First-principles data

MgZnSeTe (space group Pmm2), +1.5% biaxial strain in the (001) plane
functional: DFT-PBEsol
cell volume per atom: 27.5 Å3/atom

NiNbGe₂Si₂ (space group C2)
functional: DFT-PBEsol
lattice parameter a: 4.639 Å
unit cell dimension b: 8.400 Å
unit cell dimension c: 4.944 Å
D_calc: 6.704 g/cm3
⟨dNN⟩: 2.578 Å
β (conventional cell): 114.8 °

Pt3NiSi4 (space group Pm), -1.5% biaxial strain in the (001) plane
functional: DFT-PBE
lattice parameter a: 5.421 Å
unit cell dimension b: 3.517 Å
unit cell dimension c: 6.036 Å
D_calc: 10.91 g/cm3
⟨dNN⟩: 2.387 Å
minimum distance from Ni to its nearest neighbors: 2.359 Å

InBBi₂ (space group R3m), cell parameters taken from InBSb₂
functional: DFT-r2SCAN
electronic density of states near the Fermi level (within about 0.2 eV): 0.205 states/eV per atom
mean carrier speed at the Fermi energy: 5.241 10⁵ m/s